## SnCl<sub>3</sub>I + HI → SnCl<sub>2</sub>I<sub>2</sub> + HCl TS (protolysis, gas phase), singlet path
ωB97X-D3(BJ) results
breaking Sn–Cl bond length: 2.50 Å
Mayer bond index of the breaking Sn···Cl bond: 0.65
breaking H–I bond length: 1.88 Å
Mayer bond index of the breaking H···I bond: 0.49
bond-forming Sn···I distance: 2.92 Å
MBO of the forming Sn–I bond: 0.64

## transition state for the gas-phase ligand-exchange reaction SnCl<sub>2</sub> + BBr<sub>3</sub> → SnBrCl + BBr<sub>2</sub>Cl, singlet path, step 2 of 2
ωB97X-D3(BJ) results
scissile Sn–Cl bond distance: 2.88 Å
Mayer bond order of the Sn–Cl bond broken in the reaction: 0.27
scissile B–Br bond distance: 2.69 Å
Mayer bond order of the B–Br bond broken in the reaction: 0.31
Sn–Br separation for the bond created by the reaction: 2.58 Å
MBO of the Sn–Br bond that forms in the reaction: 0.80

## the gas-phase abstraction SnCl2 + CH3 → SnCl + CH3Cl
ωB97X-D3(BJ) results
reacting Sn-Cl bond length in reactant 1: 2.35 Å
Mayer bond index for the Sn-Cl bond that reacts in the first reactant: 1.01
q<sub>Hirshfeld</sub>(Sn) in the first reactant: 0.49 e

## the gas-phase ligand exchange SnCl2 + SiH(CH3)3 → SnHCl + SiCl(CH3)3
ωB97X-D3(BJ) results
reacting Sn-Cl bond length in reactant 1: 2.35 Å
Mayer bond index for the Sn-Cl bond that reacts in the first reactant: 1.01
q<sub>Hirshfeld</sub>(Sn) in the first reactant: 0.49 e
length of the silicon–hydrogen bond that reacts in the second reactant: 1.49 Å
MBO of the reacting Si–H bond in reactant 2: 0.94
Hirshfeld charge at the Si center of the second reactant: 0.36 e